Simulation summary

rev-vdW-DF2 gives Mg2In2S3Te2 in P-3m1 a mean atomic volume of 26.3 A^3/atom.

GGA-PBEsol predicts that ordered Zr0.5Ti1.5B in P-1 has a mean atomic volume of 13.6 A^3/atom.